crystal & case & functional & remark & initial-state In 1s binding-energy shift (relative to its element's mean in the defect-free film) [eV] & initial-state In 1s binding-energy shift (relative to the same atom without the defect) [eV] \\
\hline
amorphous In-Zn mixed oxide with a molar In-to-Zn ratio of 2:1 & In atom (bonded to 6 O; 2.72 Å from the defect) at interstitial H (charge -1; as a hydroxyl; nearest metals Zn at 2.3 Å, Zn at 2.4 Å, Zn at 2.7 Å, In at 2.7 Å and In at 3.0 Å) & r²SCAN & not checked against measurements; a learned potential made the glass; it may ionize in a larger cell; metals trap two of the electrons, and in HSE06 such forms are almost never as stable as charge +1; without the cell's charged background, about 0.2 eV higher per unit of positive charge; with the core hole its sign may differ & -0.14 & 0.03 \\
amorphous In-Ga mixed oxide with a molar In-to-Ga ratio of 1:1 & In atom (bonded to 5 O; 3.87 Å from the defect) at an O vacancy holding one H (charge -1; as H on metal; the missing O was bonded to 2 In and 1 Ga; nearest metals Ga at 1.5 Å, In at 1.8 Å, In at 2.3 Å, Ga at 3.0 Å and Ga at 3.3 Å) & r²SCAN & not checked against measurements; a learned potential made the glass; it may ionize in a larger cell; metals trap two of the electrons, and in HSE06 such forms are almost never as stable as charge +1; without the cell's charged background, about 0.2 eV higher per unit of positive charge; with the core hole its sign may differ & -0.14 & -0.06 \\
amorphous In-Zn mixed oxide with a molar In-to-Zn ratio of 5:1 & In atom (bonded to 5 O; 3.64 Å from the defect) at an O vacancy holding one H (charge -1; as H on metal; the missing O was bonded to 3 In; nearest metals In at 1.8 Å, In at 2.1 Å, In at 2.4 Å, In at 3.4 Å and In at 3.6 Å) & r²SCAN & not checked against measurements; a learned potential made the glass; it may ionize in a larger cell; metals trap two of the electrons, and in HSE06 such forms are almost never as stable as charge +1; without the cell's charged background, about 0.2 eV higher per unit of positive charge; with the core hole its sign may differ & 0.32 & 0.10 \\
amorphous In-Zn mixed oxide with a molar In-to-Zn ratio of 1:3 & In atom (bonded to 6 O; to 5 O without the defect; 3.05 Å from the defect) at an O vacancy with one H 3.4 Å away (charge -1; as H on metal; the missing O was bonded to 3 In and 1 Zn; the metals nearest to the vacant site are In at 1.7 Å, Zn at 2.0 Å, Zn at 2.2 Å, Zn at 2.7 Å and Zn at 3.0 Å) & r²SCAN & not checked against measurements; a learned potential made the glass; it may ionize in a larger cell; metals trap two of the electrons, and in HSE06 such forms are almost never as stable as charge +1; without the cell's charged background, about 0.2 eV higher per unit of positive charge; with the core hole its sign may differ & 0.26 & -0.06 \\
amorphous In-Ga-Zn oxide (In:Ga:Zn = 4:1:1) & In atom (bonded to 5 O; 3.91 Å from the defect) at an O vacancy holding two H (charge 0; as two H on metals; the missing O was bonded to 3 In and 1 Zn; nearest metals In at 2.2 Å, Zn at 2.2 Å, In at 2.3 Å, In at 2.5 Å and Ga at 3.2 Å) & r²SCAN & not checked against measurements; a learned potential made the glass; with the core hole its sign may differ & 0.03 & -0.04 \\
amorphous indium gallium zinc oxide with an atomic ratio of In:Ga:Zn = 3:2:1 & In atom (bonded to 5 O; to 6 O without the defect; 2.58 Å from the defect) at an O vacancy with two H 2.1 and 4.1 Å away (charge +2; as one H on metal and a hydroxyl; the missing O was bonded to 1 In and 2 Ga; the metals nearest to the vacant site are Ga at 2.4 Å, In at 2.5 Å, Ga at 2.6 Å, In at 3.2 Å and In at 3.3 Å) & r²SCAN & not checked against measurements; a learned potential made the glass; without the cell's charged background, about 0.2 eV higher per unit of positive charge; with the core hole its sign may differ & 0.43 & 0.10 \\
amorphous indium gallium zinc oxide with an atomic ratio of In:Ga:Zn = 10:1:1 & In atom (bonded to 5 O; 3.43 Å from the defect) at an O vacancy holding two H (charge 0; as two H on metals; the missing O was bonded to 2 Ga and 1 Zn; nearest metals Ga at 1.6 Å, Ga at 2.1 Å, Zn at 2.1 Å, Ga at 3.2 Å and In at 3.5 Å) & r²SCAN & not checked against measurements; a learned potential made the glass; includes a lasting rearrangement of the glass; with the core hole its sign may differ & 0.03 & 0.20 \\
amorphous In-Ga mixed oxide with a molar In-to-Ga ratio of 2:1 & In atom (bonded to 5 O; 3.15 Å from the defect) at an O vacancy (charge +2; the missing O was bonded to 2 In and 1 Ga; nearest metals In at 2.2 Å, In at 2.2 Å, Ga at 2.9 Å, In at 3.1 Å and Ga at 3.2 Å) & r²SCAN & not checked against measurements; a learned potential made the glass; without the cell's charged background, about 0.2 eV higher per unit of positive charge; with the core hole its sign may differ & 0.11 & -0.15 \\
amorphous indium gallium zinc oxide with an atomic ratio of In:Ga:Zn = 1:4:1 & In atom (bonded to 5 O; to 6 O without the defect; 2.60 Å from the defect) at an O vacancy (charge +2; the missing O was bonded to 1 In and 2 Ga; nearest metals Ga at 2.6 Å, In at 2.6 Å, Ga at 2.8 Å, Ga at 3.0 Å and Ga at 3.2 Å) & r²SCAN & not checked against measurements; a learned potential made the glass; without the cell's charged background, about 0.2 eV higher per unit of positive charge; with the core hole its sign may differ & 0.24 & 0.28 \\
amorphous indium gallium zinc oxide with an atomic ratio of In:Ga:Zn = 3:1:2 & In atom (with a share of the trapped electrons; neighbours O at 2.13, 2.21, 2.28 and 2.43 Å; H at 2.22 Å; nearest metal In at 2.73 Å; 1.96 Å from the defect) at an O vacancy holding one H (charge -1; as H on metal; the missing O was bonded to 3 In and 1 Ga; nearest metals In at 2.0 Å, Ga at 2.1 Å, In at 2.2 Å, In at 2.2 Å and Zn at 3.3 Å) & r²SCAN & not checked against measurements; a learned potential made the glass; it may ionize in a larger cell; metals trap two of the electrons, and in HSE06 such forms are almost never as stable as charge +1; without the cell's charged background, about 0.2 eV higher per unit of positive charge; with the core hole its sign may differ & 0.19 & -0.22 \\
amorphous In-Ga mixed oxide with a molar In-to-Ga ratio of 3:1 & In atom (neighbours O at 2.03, 2.10, 2.10, 2.20 and 2.34 Å; nearest metal Ga at 3.19 Å; 2.36 Å from the defect) at an O vacancy (charge +2; the missing O was bonded to 2 In and 2 Ga; nearest metals Ga at 2.2 Å, Ga at 2.3 Å, In at 2.3 Å, In at 2.4 Å and Ga at 3.6 Å) & r²SCAN & not checked against measurements; a learned potential made the glass; without the cell's charged background, about 0.2 eV higher per unit of positive charge; with the core hole its sign may differ & 0.48 & 0.52 \\
amorphous In-Ga mixed oxide with a molar In-to-Ga ratio of 1:2 & In atom (neighbours O at 2.02, 2.07, 2.17, 2.18 and 2.24 Å; nearest metal Ga at 3.08 Å; 3.07 Å from the defect) at an O vacancy (charge +2; the missing O was bonded to 1 In and 2 Ga; nearest metals Ga at 2.4 Å, In at 2.5 Å, Ga at 2.5 Å, In at 3.1 Å and Ga at 3.6 Å) & r²SCAN & not checked against measurements; a learned potential made the glass; includes a lasting rearrangement of the glass; without the cell's charged background, about 0.2 eV higher per unit of positive charge; with the core hole its sign may differ & 0.05 & -0.48 \\
amorphous In-Ga mixed oxide with a molar In-to-Ga ratio of 1:5 & In atom (bonded to 6 O; 3.63 Å from the defect) at interstitial H (charge -1; as H on metal; nearest metals Ga at 1.6 Å, Ga at 2.3 Å, Ga at 2.4 Å, Ga at 2.8 Å and Ga at 3.0 Å) & r²SCAN & not checked against measurements; a learned potential made the glass; usually not the lowest form at this charge; without the cell's charged background, about 0.2 eV higher per unit of positive charge; with the core hole its sign may differ & -0.20 & -0.06 \\
amorphous indium gallium zinc oxide with an atomic ratio of In:Ga:Zn = 5:1:6 & In atom (bonded to 6 O; 3.90 Å from the defect) at an O vacancy holding one H (charge +1; as H on metal; the missing O was bonded to 1 In and 2 Zn; nearest metals Zn at 1.9 Å, Zn at 2.0 Å, In at 2.3 Å, Zn at 2.8 Å and Zn at 3.1 Å) & r²SCAN & not checked against measurements; a learned potential made the glass; includes a lasting rearrangement of the glass; without the cell's charged background, about 0.2 eV higher per unit of positive charge; with the core hole its sign may differ & -0.53 & -0.14 \\
amorphous In-Ga-Zn oxide (In:Ga:Zn = 3:1:1) & In atom (bonded to 5 O; 3.48 Å from the defect) at an O vacancy holding one H (charge +1; as H on metal; the missing O was bonded to 1 In and 2 Ga; nearest metals Ga at 1.9 Å, Ga at 2.2 Å, In at 2.8 Å, In at 3.4 Å and In at 3.5 Å) & r²SCAN & not checked against measurements; a learned potential made the glass; without the cell's charged background, about 0.2 eV higher per unit of positive charge; with the core hole its sign may differ & -0.29 & 0.02 \\
amorphous indium gallium zinc oxide with an atomic ratio of In:Ga:Zn = 2:3:1 & In atom (bonded to 5 O; 2.86 Å from the defect) at an O vacancy holding one H (charge +1; as H on metal; the missing O was bonded to 2 In, 1 Ga and 1 Zn; nearest metals Ga at 2.1 Å, In at 2.2 Å, Zn at 2.3 Å, In at 2.9 Å and Ga at 3.5 Å) & r²SCAN & not checked against measurements; a learned potential made the glass; without the cell's charged background, about 0.2 eV higher per unit of positive charge; with the core hole its sign may differ & 0.41 & 0.18 \\
amorphous In-Ga-Zn oxide (In:Ga:Zn = 2:1:1) & In atom (bonded to 5 O and 1 H; to 6 O without the defect; 2.26 Å from the defect) at an O vacancy with one H 2.1 Å away (charge -1; as H on metal; the missing O was bonded to 2 Ga and 1 Zn; the metals nearest to the vacant site are Ga at 1.6 Å, Zn at 1.9 Å, Ga at 1.9 Å, Ga at 2.7 Å and Zn at 3.4 Å) & r²SCAN & not checked against measurements; a learned potential made the glass; it may ionize in a larger cell; metals trap two of the electrons, and in HSE06 such forms are almost never as stable as charge +1; without the cell's charged background, about 0.2 eV higher per unit of positive charge; with the core hole its sign may differ & 0.44 & 0.19 \\
amorphous indium gallium zinc oxide with an atomic ratio of In:Ga:Zn = 1:1:2 & In atom (with a share of the trapped electrons; neighbours O at 2.11, 2.12 and 2.39 Å; nearest metal Zn at 2.68 Å; 1.38 Å from the defect) at an O vacancy with one H 4.8 Å away (charge -1; as H on metal; the missing O was bonded to 1 In and 2 Zn; the metals nearest to the vacant site are In at 1.4 Å, Zn at 2.0 Å, Zn at 2.5 Å, Zn at 3.1 Å and Zn at 3.3 Å) & r²SCAN & not checked against measurements; a learned potential made the glass; metals trap two of the electrons, and in HSE06 such forms are almost never as stable as charge +1; without the cell's charged background, about 0.2 eV higher per unit of positive charge; with the core hole its sign may differ & 0.06 & -0.03 \\
low-density non-crystalline InGaZnO₄ (mass density 5.24 g/cm³) & In atom (bonded to 5 O; 2.75 Å from the defect) at an O vacancy with one H 2.6 Å away (charge -1; as H on metal; the missing O was bonded to 2 In and 2 Zn; the metals nearest to the vacant site are In at 1.6 Å, In at 2.0 Å, Zn at 2.2 Å, Zn at 2.3 Å and Ga at 3.4 Å) & r²SCAN & not checked against measurements; a learned potential made the glass; metals trap two of the electrons, and in HSE06 such forms are almost never as stable as charge +1; without the cell's charged background, about 0.2 eV higher per unit of positive charge; with the core hole its sign may differ & -0.12 & -0.05 \\